Computed values

According to r²SCAN, W2Ru5Ir (space group Amm2) has a volume of 14.1 Å3/atom.